Simulation summary

According to PBEsol on HSE06 geometries, the H-H pair (H_i–H_i) in magnesium oxide (MgO) (charge +1, spin 1/2, about D2h symmetry, nucleus: Mg with 6 O at 2.03 to 2.14 Å, 2.03 Å from the atom with the most spin, mean of 4 alike) (remark: this charge is never the stable one) has a CQ(²⁵Mg) of -3.31 MHz and a Voronoi spin population of the atom of 0.006 electrons.

According to r2SCAN on HSE06 geometries, Mg incorporated on the Si sublattice (MgSi) in alpha-quartz silica (P3221) (charge -1, spin 1/2, about C1 symmetry, nucleus: Mg with 4 O at 1.84 to 2.01 Å, part of the defect, 2.01 Å from the atom with the most spin) (remark: HSE06, which gave the structure, may spread the hole too far) has a CQ(²⁵Mg) of 17.0 MHz and a Voronoi spin population of the atom of -0.008 electrons.

At the r2SCAN on HSE06 geometries level, the Zn-Mg pair (ZnGa–MgZn) in IGZO (InGaZnO4) (P2/m) (Ga and Zn ordered in rows, charge 0, spin 1/2, about C1 symmetry, nucleus: Mg with 5 O at 1.96 to 2.10 Å, part of the defect, 2.04 Å from the atom with the most spin) shows a CQ(²⁵Mg) of 7.43 MHz and a Voronoi spin population of the atom of -0.005 electrons.